{"compound": "trigonal Pb₄Cd₂Se₅Te", "space_group": "P3̄m1", "method": "PET-MAD-S 1.6 (machine-learned potential)", "Voigt–Reuss–Hill shear modulus [GPa]": 20.29, "polycrystalline Young's modulus (Hill) [GPa]": 53.60, "single-crystal elastic constant C11 [GPa]": 73.62, "single-crystal elastic constant C12 [GPa]": 37.63, "single-crystal elastic constant C13 [GPa]": 38.61, "single-crystal elastic constant C33 [GPa]": 72.59}